Computed values

Compound  Space group  Method  Result
orthorhombic F4Pt  No. 43  r2SCAN meta-GGA  per cent change in a-axis length for a unit-cell volume change of 1 per cent 0.18; Δb/b (%) per 1% ΔV/V 0.00; relative change in cell parameter c (%) for a relative volume change of 1% 0.82
monoclinic AgInMgSe3  No. 8  r2SCAN+rVV10  per cent change in a-axis length for a unit-cell volume change of 1 per cent 0.30; Δb/b (%) per 1% ΔV/V 0.34; relative change in cell parameter c (%) for a relative volume change of 1% 0.34
MnGa2Se4  I-42m  r2SCAN meta-GGA  per cent change in a-axis length for a unit-cell volume change of 1 per cent 0.25; relative change in cell parameter c (%) for a relative volume change of 1% 0.49
monoclinic O5V2  No. 12  r2SCAN+rVV10  per cent change in a-axis length for a unit-cell volume change of 1 per cent -0.09; Δb/b (%) per 1% ΔV/V 0.06; relative change in cell parameter c (%) for a relative volume change of 1% 1.03